β-ZrF4(100) slab with one ZrF4 unit added, reaction Zr* + 4 F* + 2 SiI4(g) → ZrF2I2(g) + 2 SiFI3(g) at the added Zr atom (originally bonded to 6 F), 1.54 nm² cell / HSE06-D3(BJ)//r2SCAN+rVV10 (remark: r2SCAN+rVV10 missed its lab check on which materials etch) / energy of the overall reaction per atom removed 1.33 eV
Y–O bond cleavage in YCl2(H2O)-OY(OH)2(H2O) (a cluster model of Y2O3) by HF together with H3O⁺ in aqueous solution, 3 further explicit waters, etchant at 1 mol/L, its parts already together, a path on which the metal first binds the new group / r2SCAN-D4/SMD//B3LYP-D4 (remark: this method missed its lab check; the change with temperature is unreliable; the metal has fewer neighbors than in many solids, so may react far more easily than its film; the metal may hold too few waters; ωB97M-V's barriers on metals are below measured ones; forms with a further bridge, which can be much lower, were left out) / log10 of the reaction rate per bond in 1/s from the Eyring equation at 80 °C with the preassociated etchant complex at 1 M 8.3